DFT results

Crystal & Symmetry & Case & Functional & Remark & Electron affinity [eV] & experimental value \\
\hline
copper(I) sulfate & Fddd & two-dimensional crystal, 2-layer-thick film & r2SCAN+D4 & - & 3.27 & - \\
AlAsGaSb(11$\bar{2}$0) surface & R3m & slab thickness = 8.3 Å & DFT-PBEsol & - & 4.17 & - \\
In$_{4}$S$_{5}$Se(100) surface & C2 & slab thickness = 19.5 Å & DFT-PBE & - & 5.51 & - \\
PtSSe$_{3}$Sn & Pm & two-dimensional crystal, 1 monolayer & DFT-PBEsol & doubtful & 4.52 & - \\
SrCaBr4 & R-3m & (11-20) surface, 7.8 Å film & DFT (LDA) & - & 1.68 & - \\
GST124 & R3m & two-dimensional crystal, 1 monolayer & DFT-HSE06 & doubtful & 4.16 & - \\
Al$_{3}$As$_{2}$Sb(11$\bar{2}$0) surface & P3m1 & slab thickness = 4.2 Å & HSE06@PBE & - & 3.40 & - \\
Al$_{4}$AsP$_{2}$Sb(11$\bar{2}$0) surface & R3m & slab thickness = 10.1 Å & revTPSS & - & 4.55 & - \\
rubidium aluminate(010) surface & Pna2$_{1}$ & slab thickness = 8.0 Å & DFT-PBEsol & - & 1.85 & - \\
Ge2SSe & P21/m & sheet, 2 layers & DFT (LDA) & - & 3.89 & - \\
AlIn$_{2}$P$_{2}$Sb(100) surface & Imm2 & slab thickness = 6.3 Å & DFT-PBEsol & - & 4.78 & - \\
MgO$_{2}$Zn(10$\bar{1}$0) surface & R$\bar{3}$m & slab thickness = 3.5 Å & DFT-PBE & - & 4.08 & - \\
FHfN(001) surface & P$\bar{1}$ & slab thickness = 15.9 Å & DFT-PBE & - & 3.42 & - \\
CsGaS2-mC16 & C2/c & (001) surface, 13.8 Å film & PBE+D3(BJ) & - & 2.58 & - \\
magnesium oxide(001) surface & - & slab thickness = 8.4 Å & DFT (LDA) & - & 1.37 & MgO (Fm-3m): electron affinity = 1 eV \\
InN$_{5}$Sc$_{3}$Y(010) surface & Imm2 & slab thickness = 6.9 Å & optB88-vdW & - & 3.24 & - \\